Crystal, Symmetry, Case, Theory, Remark, Formation energy [eV/atom]
Fe3Al2Si, P63/mmc, -, MACE-MPA-0 (machine-learned potential), -, -0.31
Pt3Au, "P4/mmm, #123", -, GGA-PBEsol, -, 0.04
Ag2ZnGeSe3Te, "Amm2, #38", -, r²SCAN, -, -0.28
Y6CoCu5, Immm, -, HSE, doubtful: it includes the strain energy of another functional's geometry, -0.18
Rh2NiAl, "Fm-3m, #225", -, OFR2, doubtful: it includes the strain energy of another functional's geometry, -0.49
Ta8Nb5, "P-1, #2", -, GGA-PBEsol, -, 0.00
MoPt4, "I4/mmm, #139", -, MACE-MPA-0 (machine-learned potential), -, -0.21
Hf4RuZn3, "P4/mmm, #123", -, GGA-PBEsol, -, -0.34
Zr3TiAs4, "P3m1, #156", -, GGA-PBEsol, -, -1.16
La2Pd6Al, P-3m1, -, r²SCAN, -, -0.89
Ba2Pt, "R-3m, #166", -, HSE, doubtful: it includes the strain energy of another functional's geometry, -0.71
YScIrNi, "F-43m, #216", -, GGA-PBEsol, -, -0.64
Nb4Co5NiAl2, Amm2, -, HSE, -, 0.00
HgZnSe2, "Pna21, #33", -, BLYP+D3, doubtful: it includes the strain energy of another functional's geometry, -0.47
HfZrB4, "P6/mmm, #191", -, r2SCAN+SOC, doubtful: it includes the strain energy of another functional's geometry, -1.07
Mo2WNi3P3, "Amm2, #38", -, MACE-MPA-0 (machine-learned potential), -, -0.52
Ti2RhN, "R-3m, #166", -, HSE, doubtful: it includes the strain energy of another functional's geometry, -1.31
Mg2LaPt, "Cmcm, #63", -, DFT-LDA, doubtful: it includes the strain energy of another functional's geometry, -0.68
In2Cu2Hf2Se5S, "Pm, #6", -, PET-OMat-S (machine-learned potential), -, -0.83
Bi2Sb4O8BrCl, "I4/mmm, #139", -, SevenNet-0 (machine-learned potential), -, -1.28
Sc3TiIr4, "P4/mmm, #123", -, BLYP, doubtful: it includes the strain energy of another functional's geometry, -1.10
La2Pd2Sn, "P4/mbm, #127", -, HSE, doubtful: it includes the strain energy of another functional's geometry, -1.06
HfZr3Mo2Ge4, Amm2, -, r²SCAN, -, -0.73
In6NSb3As2, "Cm, #8", -, r²SCAN, -, -0.13
Lu2HfIn5, "Cmmm, #65", -, OFR2, doubtful: it includes the strain energy of another functional's geometry, -0.33
Ga8P4AsNSb2, Cm, -, PET-OMat-S (machine-learned potential), -, -0.19
Ba2YOsO6, "Fm-3m, #225", -, GGA-PBEsol, not the ground state, -2.57
ZrBrCl, "P21/m, #11", "2D form, 1 layer", mBEEF, doubtful: it includes the strain energy of another functional's geometry, -1.63
KPdH, "Cmcm, #63", -, GGA-PBEsol, -, -0.20
Pd3Tl2S2, "R-3m, #166", -, GGA-PBEsol, -, -0.39
Hf3PdNi2Al3, "P-62m, #189", -, HSE, doubtful: it includes the strain energy of another functional's geometry, -0.72
Sc6RuIr4, Immm, -, MACE-MPA-0 (machine-learned potential), -, -0.87